{"formula": "YPt2Cu3", "sg": "Imm2", "xc": "r2SCAN", "shear modulus [GPa]": 54.1, "Young's modulus [GPa]": 144, "Poisson ratio": 0.33, "density [g/cm³]": 11.7, "hydrostatic bulk modulus [GPa]": 141, "universal anisotropy index": 0.66}
{"formula": "EuGe", "sg": "Cmcm", "xc": "r2SCAN", "shear modulus [GPa]": 34.7, "Young's modulus [GPa]": 84.8, "Poisson ratio": 0.22, "density [g/cm³]": 7.13, "hydrostatic bulk modulus [GPa]": 50.7, "universal anisotropy index": 0.48}
{"formula": "VCrB₄", "sg": "Immm", "xc": "r2SCAN", "shear modulus [GPa]": 210, "Young's modulus [GPa]": 485, "Poisson ratio": 0.15, "density [g/cm³]": 5.14, "hydrostatic bulk modulus [GPa]": 223, "universal anisotropy index": 0.45}
{"formula": "Co₃Ga₂Al₂", "sg": "R-3m", "xc": "r2SCAN", "shear modulus [GPa]": 79.4, "Young's modulus [GPa]": 199, "Poisson ratio": 0.25, "density [g/cm³]": 6.81, "hydrostatic bulk modulus [GPa]": 134, "universal anisotropy index": 0.61}
{"formula": "Sc5Rh4Pd", "sg": "P4/mmm", "xc": "r2SCAN", "shear modulus [GPa]": 44.5, "Young's modulus [GPa]": 121, "Poisson ratio": 0.36, "density [g/cm³]": 7.34, "hydrostatic bulk modulus [GPa]": 143, "universal anisotropy index": 1.2}
{"formula": "Sr₄Pd₃Pt", "sg": "Pmm2", "xc": "r2SCAN", "shear modulus [GPa]": 21.9, "Young's modulus [GPa]": 56.7, "Poisson ratio": 0.29, "density [g/cm³]": 6.67, "hydrostatic bulk modulus [GPa]": 45.6, "universal anisotropy index": 0.24}
{"formula": "TbBe₁₃", "sg": "Fm-3c", "experimental value": "density = 3.404 g/cm³ (X-ray density)", "xc": "r2SCAN", "shear modulus [GPa]": 132, "Young's modulus [GPa]": 287, "Poisson ratio": 0.08, "density [g/cm³]": 3.46, "hydrostatic bulk modulus [GPa]": 114, "universal anisotropy index": 0.02}
{"formula": "MgPd₄Au₄", "sg": "I4/mmm", "xc": "r2SCAN", "shear modulus [GPa]": 47.2, "Young's modulus [GPa]": 129, "Poisson ratio": 0.36, "density [g/cm³]": 14.2, "hydrostatic bulk modulus [GPa]": 156, "universal anisotropy index": 0.66}
{"formula": "AuScSnTe3", "sg": "P21/m", "xc": "r2SCAN+rVV10", "shear modulus [GPa]": 12.6, "Young's modulus [GPa]": 33.6, "Poisson ratio": 0.33, "density [g/cm³]": 7.40, "hydrostatic bulk modulus [GPa]": 33.5, "universal anisotropy index": 13}
{"formula": "YScTe₃", "sg": "P2₁/m", "xc": "r2SCAN+rVV10", "shear modulus [GPa]": 20.0, "Young's modulus [GPa]": 50.6, "Poisson ratio": 0.26, "density [g/cm³]": 5.28, "hydrostatic bulk modulus [GPa]": 34.9, "universal anisotropy index": 0.31}
{"formula": "Y₂ZnIn₂", "sg": "C2/m", "xc": "r2SCAN", "shear modulus [GPa]": 41.8, "Young's modulus [GPa]": 104, "Poisson ratio": 0.24, "density [g/cm³]": 6.35, "hydrostatic bulk modulus [GPa]": 67.5, "universal anisotropy index": 0.25}
{"formula": "Pr₄MgCo", "sg": "F-43m", "xc": "r2SCAN", "shear modulus [GPa]": 16.6, "Young's modulus [GPa]": 43.6, "Poisson ratio": 0.31, "density [g/cm³]": 6.11, "hydrostatic bulk modulus [GPa]": 38.4, "universal anisotropy index": 0.16}
{"formula": "Zr2AlSe", "sg": "Cmcm", "xc": "r2SCAN", "shear modulus [GPa]": 54.2, "Young's modulus [GPa]": 139, "Poisson ratio": 0.28, "density [g/cm³]": 5.97, "hydrostatic bulk modulus [GPa]": 104, "universal anisotropy index": 1.3}
{"formula": "HfPd₇", "sg": "Fm-3m", "xc": "r2SCAN", "shear modulus [GPa]": 60.7, "Young's modulus [GPa]": 164, "Poisson ratio": 0.35, "density [g/cm³]": 12.5, "hydrostatic bulk modulus [GPa]": 187, "universal anisotropy index": 1.9}
{"formula": "BaIn₂Te₄", "sg": "P4/nbm", "xc": "r2SCAN+rVV10", "shear modulus [GPa]": 14.1, "Young's modulus [GPa]": 35.5, "Poisson ratio": 0.26, "density [g/cm³]": 5.56, "hydrostatic bulk modulus [GPa]": 23.8, "universal anisotropy index": 0.22}
{"formula": "GdCu2O4", "sg": "I41/a", "xc": "r2SCAN", "shear modulus [GPa]": 66.4, "Young's modulus [GPa]": 176, "Poisson ratio": 0.33, "density [g/cm³]": 7.43, "hydrostatic bulk modulus [GPa]": 167, "universal anisotropy index": 1.0}
{"formula": "ordered CrAs₀.₂₅P₀.₇₅", "sg": "Pmm2", "xc": "r2SCAN", "shear modulus [GPa]": 71.6, "Young's modulus [GPa]": 176, "Poisson ratio": 0.23, "density [g/cm³]": 5.19, "hydrostatic bulk modulus [GPa]": 105, "universal anisotropy index": 1.3}
{"formula": "YAl₃C₃", "sg": "P6₃/mmc", "xc": "r2SCAN", "shear modulus [GPa]": 146, "Young's modulus [GPa]": 340, "Poisson ratio": 0.16, "density [g/cm³]": 3.91, "hydrostatic bulk modulus [GPa]": 167, "universal anisotropy index": 0.02}
{"formula": "Sr₂Pt₃GaAl₄", "sg": "P-4m2", "xc": "r2SCAN", "shear modulus [GPa]": 26.1, "Young's modulus [GPa]": 71.8, "Poisson ratio": 0.37, "density [g/cm³]": 7.80, "hydrostatic bulk modulus [GPa]": 94.7, "universal anisotropy index": 0.18}
{"formula": "LiAu₃Sn₄", "sg": "P6₃mc", "xc": "r2SCAN", "shear modulus [GPa]": 22.9, "Young's modulus [GPa]": 62.2, "Poisson ratio": 0.36, "density [g/cm³]": 9.71, "hydrostatic bulk modulus [GPa]": 72.1, "universal anisotropy index": 0.13}
{"formula": "AuTl₂", "sg": "I4/mcm", "xc": "r2SCAN", "shear modulus [GPa]": 7.6, "Young's modulus [GPa]": 21.5, "Poisson ratio": 0.42, "density [g/cm³]": 13.1, "hydrostatic bulk modulus [GPa]": 45.2, "universal anisotropy index": 0.90}
{"formula": "Nb₂Pd₄Au₃", "sg": "C2/m", "xc": "r2SCAN", "shear modulus [GPa]": 70.7, "Young's modulus [GPa]": 190, "Poisson ratio": 0.34, "density [g/cm³]": 13.8, "hydrostatic bulk modulus [GPa]": 199, "universal anisotropy index": 0.87}
{"formula": "nickel phosphorus triselenide (NiPSe₃)", "sg": "C2/m", "xc": "r2SCAN+rVV10", "shear modulus [GPa]": 22.1, "Young's modulus [GPa]": 55.0, "Poisson ratio": 0.24, "density [g/cm³]": 5.05, "hydrostatic bulk modulus [GPa]": 27.7, "universal anisotropy index": 5.6}
{"formula": "La₅Al₄", "sg": "C2/m", "xc": "r2SCAN", "shear modulus [GPa]": 23.1, "Young's modulus [GPa]": 58.7, "Poisson ratio": 0.27, "density [g/cm³]": 5.23, "hydrostatic bulk modulus [GPa]": 37.5, "universal anisotropy index": 1.9}